DFT results

Q: What does r2SCAN give for Cs4IrO4 (C2/m)?
A: The mean phonon frequency (Cs) is 68 cm-1, the mean phonon frequency (Ir) is 142 cm-1 and the mean phonon frequency (O) is 345 cm-1.

Q: What does r2SCAN + SOC give for CaSn<sub>2</sub>O<sub>3</sub> (#62)?
A: The undoped conductivity over relaxation time (a, 900 K) is 0.00034 ×10¹⁸ per Ω m s, the undoped conductivity over relaxation time (b, 900 K) is 0.00021 ×10¹⁸ per Ω m s and the undoped conductivity over relaxation time (c, 900 K) is 0.00012 ×10¹⁸ per Ω m s.

Q: What does r2SCAN + SOC give for CB electrons in TiSi2-type RuAl<sub>2</sub> (remark: The undoped crystal's own electrons and holes change the coefficient by 10 μV/K or more up to 10¹⁹ per cm³ at 300 K, up to 10²⁰ at 600 K and up to 10²⁰ at 900 K, and the second set's often at heavier doping and lower temperature too. Those values, of which some even have their sign reversed, hang on the gap, and on giving electrons and holes the same relaxation time. HSE06 gives these bands a gap of 0.58 eV)?
A: The Seebeck coefficient at 300 K (doping 1e+18 per cm³) is 25 μV/K, the Seebeck coefficient at 300 K (doping 1e+19 per cm³) is -372 μV/K, the Seebeck coefficient at 300 K (doping 1e+20 per cm³) is -214 μV/K and the Seebeck coefficient at 300 K (doping 1e+21 per cm³) is -80 μV/K.

Q: What does r2SCAN + SOC give for hole carriers in B1 hafnium(IV) carbide (remark: The undoped crystal's own electrons and holes change the coefficient by 10 μV/K or more up to 10²¹ per cm³ at 300 K, up to 10²¹ at 600 K and up to 10²¹ at 900 K, and the second set's often at heavier doping and lower temperature too. Those values, of which some even have their sign reversed, hang on the overlap, and on giving electrons and holes the same relaxation time. r2SCAN can close a real gap. HSE06 gives these bands no gap)?
A: The Seebeck coefficient at 900 K (doping 1e+18 per cm³) is -24 μV/K, the Seebeck coefficient at 900 K (doping 1e+19 per cm³) is -24 μV/K, the Seebeck coefficient at 900 K (doping 1e+20 per cm³) is -23 μV/K and the Seebeck coefficient at 900 K (doping 1e+21 per cm³) is -12 μV/K.